Simulation summary

Within hybrid DFT (HSE06), InGa2Zn (R-3m) is found to have an average DOS within approximately ±0.2 eV of the Fermi level of 0.333 states/eV per atom and a mean magnitude of the group velocity on the Fermi surface of 14.41 10⁵ m/s.
Ca2AgPt3 (R-3m) was studied in r²SCAN+SOC, where its average DOS within approximately ±0.2 eV of the Fermi level equals 0.523 states/eV per atom.
NbRuGe (P-6m2, hexagonal) was studied in DFT (r2SCAN), where its average DOS within approximately ±0.2 eV of the Fermi level equals 0.468 states/eV per atom and its mean magnitude of the group velocity on the Fermi surface equals 6.005 10⁵ m/s.
LaCuZnAl2 (I-4m2) (on the lattice of LaAuZnAl2) was studied in r²SCAN+D4, where its average DOS within approximately ±0.2 eV of the Fermi level equals 0.409 states/eV per atom.
Within DFT (r2SCAN), ZrS (P4/nmm, tetragonal) is found to have an average DOS within approximately ±0.2 eV of the Fermi level of 0.656 states/eV per atom.
HfTiNbN3 (I4mm, tetragonal) was studied in SG4, where its average DOS within approximately ±0.2 eV of the Fermi level equals 0.389 states/eV per atom.
HfZr3Cu2 (P4mm) (on the lattice of HfZr3Au2) was studied in LDA (VWN), where its average DOS within approximately ±0.2 eV of the Fermi level equals 0.695 states/eV per atom.
Within M06-SX, RhIr2Al3 (P4/mmm, tetragonal) (lattice parameters set to RhNi2Al3 values) is found to have an average DOS within approximately ±0.2 eV of the Fermi level of 0.102 states/eV per atom.
Al5P3BiSb (R3m) (+3.6% shear strain between [1-100] and [0001]) was studied in DFT (r2SCAN), where its average DOS within approximately ±0.2 eV of the Fermi level equals 0.049 states/eV per atom, its strain energy equals 3.117 meV per atom and its τ_shear equals 1.130 GPa.
Within revTPSS, CaLaPdZn (F-43m) (on the lattice of CaLaPdAu) is found to have an average DOS within approximately ±0.2 eV of the Fermi level of 0.701 states/eV per atom and a mean magnitude of the group velocity on the Fermi surface of 4.649 10⁵ m/s.
Within AM05, Ba2SrRuS6 (R-3) (remark: not the ground state) is found to have an average DOS within approximately ±0.2 eV of the Fermi level of 1.015 states/eV per atom, a spin polarisation near the Fermi level of 13.74 % and a largest local magnetic moment (spin contribution) of 1.133 Bohr magnetons.
Within DFT-PBEsol, Ag2Zn3 (P-3m1, trigonal) is found to have an average DOS within approximately ±0.2 eV of the Fermi level of 0.346 states/eV per atom.
Within hybrid DFT (HSE06), 211 MAX phase V2AlC ((11-20) in-plane biaxial strain of -0.5%) is found to have an average DOS within approximately ±0.2 eV of the Fermi level of 0.414 states/eV per atom, a strain energy of 0.766 meV per atom and an average in-plane normal stress (+ tensile, − compressive) of -2.151 GPa.
Within DFT (r2SCAN), Au2SnSb (R-3m, rhombohedral) (under biaxial strain of +1.5% in the (11-20) plane, other dimensions fixed) is found to have an average DOS within approximately ±0.2 eV of the Fermi level of 0.465 states/eV per atom, a mean magnitude of the group velocity on the Fermi surface of 10.08 10⁵ m/s, a strain energy of 5.640 meV per atom and an average in-plane normal stress (+ tensile, − compressive) of 2.483 GPa.
Hf2AlC (R3m, rhombohedral) was studied in HSE12, where its average DOS within approximately ±0.2 eV of the Fermi level equals 0.185 states/eV per atom and its mean magnitude of the group velocity on the Fermi surface equals 7.679 10⁵ m/s.
Hf3TaO (Pm-3m, cubic) (+4.5% strain applied along the [110] axis) was studied in r²SCAN+SOC, where its average DOS within approximately ±0.2 eV of the Fermi level equals 0.480 states/eV per atom, its strain energy equals 23.29 meV per atom and its uniaxial tensile stress (negative in compression) equals 9.335 GPa.